Task: estimate the r²SCAN+rVV10 result for free-standing TiO2 in the rutile structure (P42/mnm, (101) slab, thickness = 6 cation layers) (2×1 slab model with a 50 Å² cross section, 1 NH3 added to each of its two faces) (remark: not checked against measurements; these methods wrongly put other TiO2 phases below rutile).
Answer: energy relative to bulk rutile (P42/mnm) and isolated NH3 at 0 K 253.4 meV per cation